Calculated properties

We ran r2SCAN on missing O atom with H added, near the boundary of amorphous HfO₂ on amorphous InGaZnO₄ (5.7 Å into the amorphous HfO2 from interface 1) (remark: one site in one model; a lower structure may be missing; the passivant doesn't stay bonded at the defect; includes a wider rearrangement of the stack; not checked against measurements) and found that its H dissociation energy to interstitial H 5.6 Å into a-HfO₂, EF at the VBM of a-InGaZnO₄ is 0.14 eV, its H binding energy relative to interstitial H 5.6 Å into a-HfO₂, positive if bound, EF at midgap of a-InGaZnO₄ is 0.14 eV and its hydrogen binding energy with respect to interstitial H 5.6 Å into amorphous HfO₂ (positive = bound), Fermi level at the conduction-band minimum of amorphous InGaZnO₄ is 0.14 eV.

We ran r²SCAN+rVV10 on an O dangling bond (backed by two Hf) with added H near the interface of amorphous HfO2 on monolayer WS2 (1.2 Å into the amorphous HfO2 from interface 2) (remark: one site in one model; a lower structure may be missing; not checked against measurements) and found that its binding energy (positive if bound) relative to interstitial H 5.6 Å into the amorphous HfO2 (Fermi level at the VBM of monolayer WS2) is 0.38 eV, its binding energy (positive if bound) relative to interstitial H 5.6 Å into the amorphous HfO2 (Fermi level at mid-gap of monolayer WS2) is 0.38 eV and its binding energy (positive if bound) relative to interstitial H 5.6 Å into the amorphous HfO2 (Fermi level at the CBM of monolayer WS2) is 0.38 eV.